We ran HSE06 + one-dimensional multiphonon theory on an O monovacancy adjacent to N on the O site (V_O–N_O) in IGZO in P2/m (ordered cations, at the O sites with nearest neighbours 2 Ga + 2 Zn (d_avg = 1.99 Å) and 2 Ga + 2 Zn (d_avg = 1.99 Å), spin moment 1 μB in the +2 charge state and 0 μB in the +1 charge state, with the +2 state in a metastable geometry) (remark: the pair isn't bound at some charges; other routes probably dominate; depends on where the coupling is taken; such values missed their lab check badly, and real capture can be far faster) and found that its electron capture cross-section σn at room temperature via direct multiphonon emission, defect charge q = +2 before capture is 3.5e-22 cm², its electron capture cross-section σn at 150 K via direct multiphonon emission, defect charge q = +2 before capture is 2.5e-23 cm², its electron capture cross-section σn at 450 K via direct multiphonon emission, defect charge q = +2 before capture is 3.3e-21 cm², its nonradiative electron capture coefficient at room temperature, direct multiphonon emission, for a center initially in charge state +2 is 8.3e-15 cm³/s and its activation energy of the electron capture cross-section near 300 K, charge state +2 is 0.13 eV.
When interstitial Ir in 4H-SiC in P63mc (net spin 0 μB at charge +3 and 1 μB at charge +2) is calculated with HISS + one-dimensional multiphonon theory with HSE06 coupling (remark: one charge is never the lowest (negative U); from an extrapolated curve; other routes probably dominate; depends on where the coupling is taken; such values missed their lab check badly, and real capture can be far faster), the electron capture cross-section σn at room temperature via direct multiphonon emission, defect charge q = +3 before capture is 1e-22 cm².
When Ag on the Si site (Ag_Si) in β-silicon nitride in P6_3/m (spin-polarized, total moment 2 μB at charge state -1 and 1 μB at charge state -2) is calculated with HSE06 + one-dimensional multiphonon theory (remark: from an extrapolated curve; other routes probably dominate; such values missed their lab check badly, and real capture can be far faster), the direct non-radiative multiphonon capture cross-section for holes at room temperature, defect initially in charge state -2 is 1.8e-17 cm², the direct non-radiative multiphonon capture cross-section for holes at 150 K, defect initially in charge state -2 is 1.9e-17 cm², the direct non-radiative multiphonon capture cross-section for holes at 450 K, defect initially in charge state -2 is 2.9e-17 cm², the direct multiphonon hole capture coefficient at room temperature for the defect in charge state -2 is 2.1e-10 cm³/s and the activation energy of the hole capture cross section near 300 K for charge state -2 is 0.01 eV.
When Cd on the Al site (Cd_Al) in wurtzite aluminum nitride in P6_3mc (spin-polarized, total moment 1 μB at charge state 0 and 0 μB at charge state -1) is calculated with DD-r2SCAN + one-dimensional multiphonon theory with HSE06 coupling (remark: from an extrapolated curve; near or past the s-wave limit, so it only shows fast capture; such values missed their lab check badly, and real capture can be far faster), the direct non-radiative multiphonon capture cross-section for holes at room temperature, defect initially in charge state -1 is 2.2e-15 cm².
When a H interstitial defect adjacent to C on the O site (H_i–C_O) in monoclinic hafnium oxide (O site type: 3 × Hf at mean 2.08 Å, spin polarization 1 μB at q = +2 and 0 μB at q = +1) is calculated with HISS + one-dimensional multiphonon theory with HSE06 coupling (remark: it has rearranged away from the named sites; one charge is never the lowest (negative U); the host also self-traps holes; such values missed their lab check badly, and real capture can be far faster), the direct non-radiative multiphonon capture cross-section for holes at room temperature, defect initially in charge state +1 is 1e-24 cm².
We ran r2SCAN + one-dimensional multiphonon theory with HSE06 coupling on a Ga monovacancy (V_Ga) in beta-gallium oxide (gallium site having 4 oxygen neighbours, mean distance 1.84 Å, excess of spin-up over spin-down worth 1 μB at charge -2 and 0 μB at charge -3, charge -3 relaxed to a metastable form) (remark: one charge is never the lowest (negative U); such values missed their lab check badly, and real capture can be far faster) and found that its electron capture cross-section σn at room temperature via direct multiphonon emission, defect charge q = -2 before capture is 3.3e-19 cm².
When an O interstitial defect adjacent to a lattice vacancy (O_i–V_Si) in c-silicon (spin-polarized, total moment 1 μB at charge state +1 and 0 μB at charge state 0) is calculated with HISS + one-dimensional multiphonon theory with HSE06 coupling (remark: a lower electronic state was found; one vibration describes it poorly; such values missed their lab check badly, and real capture can be far faster), the direct non-radiative multiphonon capture cross-section for holes at room temperature, defect initially in charge state 0 is 1.4e-15 cm².
When Cu on the Si site (Cu_Si) in alpha-quartz silica in P3_221 (spin-polarized, total moment 4 μB at charge state +1 and 3 μB at charge state 0) is calculated with HSE06 + one-dimensional multiphonon theory (remark: the same atoms are lower as another defect; the carrier changes its orbital on the way; a real capture probably passes through an excited state; from an extrapolated curve; near or past the s-wave limit, so it only shows fast capture; depends on where the coupling is taken; such values missed their lab check badly, and real capture can be far faster), the direct non-radiative multiphonon capture cross-section for holes at room temperature, defect initially in charge state 0 is 2.8e-15 cm², the direct non-radiative multiphonon capture cross-section for holes at 150 K, defect initially in charge state 0 is 3.2e-15 cm², the direct non-radiative multiphonon capture cross-section for holes at 450 K, defect initially in charge state 0 is 2.6e-15 cm², the direct multiphonon hole capture coefficient at room temperature for the defect in charge state 0 is 1.6e-08 cm³/s and the activation energy of the hole capture cross section near 300 K for charge state 0 is 0.00 eV.
When a N monovacancy adjacent to Cd on the Ga site (V_N–Cd_Ga) in wurtzite gallium nitride in P6_3mc (spin-polarized, total moment 0 μB at charge state +2 and 1 μB at charge state +1) is calculated with HISS + one-dimensional multiphonon theory with HSE06 coupling (remark: one charge is never the lowest (negative U); other routes probably dominate; such values missed their lab check badly, and real capture can be far faster), the direct non-radiative multiphonon capture cross-section for holes at room temperature, defect initially in charge state +1 is 5.4e-19 cm².
When S on O's site in bixbyite In2O3 in Ia-3 (net spin 0 μB at charge +2 and 1 μB at charge +1) is calculated with HISS + one-dimensional multiphonon theory with HSE06 coupling (remark: a lower electronic state was found; one charge is never the lowest (negative U); other routes probably dominate; such values missed their lab check badly, and real capture can be far faster), the electron capture cross-section σn at room temperature via direct multiphonon emission, defect charge q = +2 before capture is 1.3e-19 cm².
We ran HSE06 + one-dimensional multiphonon theory on Rh on Al's site in alpha-Al2O3 in R-3c (net spin 1 μB at charge -3 and 0 μB at charge -4) (remark: one charge is never the lowest (negative U); an unsure charge correction; the repulsion is overstated; depends on where the coupling is taken; such values missed their lab check badly, and real capture can be far faster) and found that its electron capture cross-section σn at room temperature via direct multiphonon emission, defect charge q = -3 before capture is 7.6e-23 cm², its electron capture cross-section σn at 450 K via direct multiphonon emission, defect charge q = -3 before capture is 1.8e-21 cm², its nonradiative electron capture coefficient at room temperature, direct multiphonon emission, for a center initially in charge state -3 is 1.4e-15 cm³/s and its activation energy of the electron capture cross-section near 300 K, charge state -3 is 0.22 eV.
We ran HSE06 + one-dimensional multiphonon theory on Rh on Zn's site in wurtzite ZnO in P63mc (net spin 1 μB at charge +2 and 2 μB at charge +1) (remark: such values missed their lab check badly, and real capture can be far faster) and found that its direct non-radiative multiphonon capture cross-section for holes at room temperature, defect initially in charge state +1 is 1.5e-17 cm², its direct non-radiative multiphonon capture cross-section for holes at 150 K, defect initially in charge state +1 is 2.3e-18 cm², its direct non-radiative multiphonon capture cross-section for holes at 450 K, defect initially in charge state +1 is 3.3e-17 cm², its direct multiphonon hole capture coefficient at room temperature for the defect in charge state +1 is 1.4e-10 cm³/s and its activation energy of the hole capture cross section near 300 K for charge state +1 is 0.06 eV.
When a Cu substitutional (Cu_Ge) in α-germanium (spin-polarized, total moment 2 μB at charge state -1 and 1 μB at charge state -2) is calculated with r2SCAN + one-dimensional multiphonon theory with HSE06 coupling (remark: the spin is unsure; depends on the cell's size; the carrier changes its orbital on the way; from an extrapolated curve; other routes probably dominate; such values missed their lab check badly, and real capture can be far faster), the electron capture cross-section σn at room temperature via direct multiphonon emission, defect charge q = -1 before capture is 1.4e-18 cm².